Calculated properties

LAK run on B2 cobalt aluminide (remark: doubtful) finished: density of states within about 0.4 eV of the Fermi energy = 0.324 states/eV per atom
PBE run on ZrCuSi2 (space group P4/nmm) finished: density of states within about 0.4 eV of the Fermi energy = 0.345 states/eV per atom
PET-OMAD-S+D3(BJ) (machine-learned potential) run on ZrAsBr (space group P3m1) finished: minimum optical phonon frequency ω_min at the Γ point (imaginary modes negative) = 111.5 cm-1
PBEsol run on HfSiC2 (space group P3m1), P_C (next to 1 Hf and 3 Si), 8.33% P (remark: doubtful) finished: total magnetization of the cell = 0.360 μB, highest spin magnetic moment among all atomic sites = 0.045 μB
PBE run on (110)-oriented Si3Ge2C3 surface (space group Fmm2), 11.9 Å film (remark: doubtful: it includes the strain energy of another functional's geometry) finished: surface energy γ = 1.5 J/m2
PBEsol run on (11-20)-oriented HfVN2 surface (space group P-6m2), 8.8 Å film finished: average nearest-neighbor distance = 2.034 Å, film thickness (nucleus to nucleus) = 7.516 Å, closest atom–atom distance = 1.906 Å
LDA run on GeSi7 (space group Amm2), neutral Si vacancy (site 1 of 5), 32-atom cell, Si-rich (remark: doubtful: it includes the strain energy of another functional's geometry) finished: formation energy E_f = 3.5 eV
PBEsol run on FePd (iron palladium) (space group R-3m), (11-20)-oriented surface, 6.7 Å film finished: magnetization M = 1.7 μ_B/atom
LDA run on (11-20)-oriented WC-type molybdenum mononitride surface, 12.8 Å film finished: density of states within about 0.2 eV of the Fermi energy = 0.586 states/eV per atom
PBEsol run on (11-20)-oriented ordered AlP0.5As0.5 surface (space group P3m1), 7.9 Å film finished: E_vac − E_CBM = 4.0 eV
PBEsol run on ordered HfTa1.5Nb0.5N3 (space group P-6m2), Sb_Nb, 1 in 4 finished: length of lattice vector a = 3.011 Å, unit-cell edge length c = 16.62 Å, mean dopant–neighbour distance over the 6 closest atoms = 2.337 Å, ΔV/V (per-atom volumes) = 1.459 %
PBE+D3(BJ) run on WSSe (space group R3m), sheet, 1 layer (remark: doubtful) finished: ionization energy = 5.0 eV
PBEsol run on (11-20)-oriented ordered Mg0.25Cd0.75Se0.5Te0.5 surface (space group P3m1), 4.5 Å film finished: E_vac − E_CBM = 3.3 eV
optB88-vdW run on (11-20)-oriented SrZrBi2 surface (space group R-3m), 6.5 Å film finished: calculated band gap = 0.0 eV
PBEsol run on AlSb (space group I-4m2), neutral Al vacancy, under +1.6% of biaxial strain in the (001) plane, 54-atom cell finished: average outward displacement of the defect's nearest neighbors = -0.231 Å, maximum displacement of a host atom from its unrelaxed position = 0.240 Å
PBEsol run on (100)-oriented ordered Si1.5Ge0.5C surface (space group I-4m2), 8.1 Å film finished: surface energy γ = 1.3 J/m2
PBE run on SrSnSe2 (space group R-3m) finished: length of lattice vector a = 4.390 Å, unit-cell edge length c = 21.58 Å, crystallographic density D_x = 5.039 g cm⁻³, average nearest-neighbor distance = 3.097 Å, closest atom–atom distance = 3.086 Å
HSE06@PBE run on (11-20)-oriented PbSbAsO6 surface (space group P312), 10.4 Å film finished: calculated min. direct gap = 3.859 eV
LDA run on CdCl2-type CoCl2 (space group R-3m), sheet, 5 layers finished: cleaving energy = 0.2 J/m2
PW91 run on ordered MoGe0.5Si1.5 (space group Amm2) (remark: doubtful) finished: density of states within about 0.2 eV of the Fermi energy = 0.092 states/eV per atom
r²SCAN run on zirconium carbosulfide MAX phase (space group P63/mmc), B_C, 1 in 8 finished: substitutional energy = 0.6 eV
PBEsol run on Mn2As (dimanganese arsenide) (space group P4/nmm), (100)-oriented surface, 7.1 Å film finished: calculated band gap = 0.0 eV
LDA run on Ag2CuAl2 (space group Immm) finished: density of states within about 0.2 eV of the Fermi energy = 0.294 states/eV per atom
r²SCAN run on (11-20)-oriented Sn2GeSTe2 surface (space group P3m1), 6.3 Å film finished: E_vac − E_CBM = 4.1 eV